Computed values

Cu3SbTe4 (P-43m), (111) slab, slab: large; BEEF-vdW, on RPBE's structures; adsorption energy of H by BEEF-vdW: 0.14 eV; adsorption energy of CO by BEEF-vdW: -0.55 eV; adsorption energy of H less that of CO by BEEF-vdW: 0.69 eV
Ca3Ga (Cmcm), point defect N_i; r2SCAN (remark: in a cell of 16 atoms); binding energy of one added N atom: 2.30 eV; volume that one added N atom takes up: -21.0 Å³